Compound & Space group & Method & Average DOS within approximately ±0.2 eV of the Fermi level [states/eV per atom] \\
\hline
Nb3Mo3PtAl & Pmm2 & rSCAN & 1.096 \\